Computed values

r2SCAN+rVV10 predicts that a surface W atom (bonded to O and 10 W, and to C of the adsorbate; 1.1 Å below the adsorbate-free surface's top heavy atom; one of 2 alike) beside the adsorbed product of the step AlMe3 → AlMe2* + Me* on W(110), with half a layer of O in threefold hollows (2×1) (coverage 0.88 per nm²) (remark: the product may have lower forms) has a bond length W-O of 2.10 Å, a shortest bond length W-W of 2.64 Å, a longest bond length W-W of 3.21 Å and a bond length W-C (to the adsorbate) of 2.26 Å.